Calculated properties

SrCa2ZnO4 (space group Cmcm), substitutional Hg on the Zn site, 1 in 4 / PBEsol / energy of substitution 3.01 eV
SrCa2Te3 (space group Immm) / LDA / enthalpy of formation -1.73 eV/atom
Nb8Sn (space group I4/mmm) / r2SCAN / V/N 18.5 Å³ per atom
Ca2PdCu4Ge3 (space group P-4m2), neutral Ca vacancy defect, 30-atom cell / r²SCAN+SOC / density of electronic states g(E) within roughly 0.4 eV on either side of the Fermi level 0.407 states/eV per atom
AgCu2Zn3 (space group P4/mmm), neutral Cu vacancy defect, 24-atom cell, from the pure elements / PBEsol / ΔE_f 0.70 eV
Ca4H7F (space group P-43m) / RPA@r²SCAN / CaF2–CaH2 mixing energy (Fm-3m endmembers as reference) 1.324 meV per atom
W2MoS4Te2, neutral S vacancy defect (site 4 of 4) in a sheet, 27-atom cell / HSEsol (remark: doubtful) / ionisation energy 4.73 eV
Mg14YMn (space group P-6m2), neutral Mg vacancy defect (next to 10 Mg and 2 Y), 32-atom cell / HSE03 / density of electronic states g(E) within roughly 0.4 eV on either side of the Fermi level 0.453 states/eV per atom / spin polarisation of the electronic states near the Fermi level -3.43 % / total magnetic moment per cell 9.406 μ_B
Mg3N2 (space group P63/mmc), substitutional S on the N site (5-fold site), 1 in 28 / LDA (remark: doubtful: it includes the strain energy of another functional's geometry) / energy of substitution 1.82 eV
Y2ScAu (space group Imm2) / PET-OMAD-S (machine-learned potential) / V/N 24.6 Å³ per atom
ordered In0.625Ga0.375P0.5As0.5 (space group Cm), neutral Ga-on-In antisite defect (site 2 of 5), 32-atom cell / GW (G0W0 from r²SCAN) / theoretical widest band gap in the vicinity of the Fermi level 1.059 eV / theoretical energy gap between occupied and unoccupied states 1.059 eV
Ag2AlBO4 (space group I-4), (1 0 0) surface, 9.6 Å film / HSE12s / theoretical band-gap energy 2.55 eV